Simulation summary

monoclinic Cd2ZnMg4O7 in #8 was studied in SevenNet-l3i5 (machine-learned potential), where its formation enthalpy equals -1.96 eV atom⁻¹.
orthorhombic Ti2ZrN3 in #71 was studied in LDA (remark: doubtful: it includes the strain energy of another functional's geometry), where its formation enthalpy equals -2.10 eV atom⁻¹.